Simulation summary

DFT (r2SCAN) predicts that Ta on Si's site at the 90° Shockley partial in Si in Fd-3m (Burgers vector 1/6⟨112⟩, line along ⟨110⟩, glide plane (111), core structure: glide set, with the double-period reconstruction, one defect per 15.4 Å of line) (remark: this method missed its lab check) has a dislocation binding energy of the defect with charge 0, positive if attractive of 1.36 eV, a dislocation binding energy of the defect with charge +1, positive if attractive of 1.33 eV and a dislocation binding energy of the defect with charge -1, positive if attractive of 1.36 eV.

dielectric-dependent r2SCAN hybrid on r2SCAN geometries predicts that P substituting for As at the Ga core of a 30° Shockley partial in GaAs in F-43m (Burgers vector 1/6⟨112⟩, line along ⟨110⟩, glide plane (111), core structure: glide set, with its core atoms paired along the line, one defect per 16.0 Å of line) (remark: the same calculation in r2SCAN missed its lab check in Si) has a dislocation binding energy of the defect with charge 0, positive if attractive of 0.08 eV.

HSE06 on r2SCAN geometries predicts that Ta substituting for Si at the 30° Si-core basal Shockley partial in SiC in P63mc (4H polytype, Burgers vector 1/3⟨1-100⟩, line along ⟨11-20⟩, glide plane (0001), core structure: glide set, with its core atoms paired along the line, one defect per 12.3 Å of line) (remark: the same calculation in r2SCAN missed its lab check in Si) has a binding energy to the dislocation (positive = attractive) at a Fermi level 0.72 eV above the VBM of 0.75 eV and a binding energy to the dislocation (positive = attractive) at a Fermi level 2.96 eV above the VBM of 1.15 eV.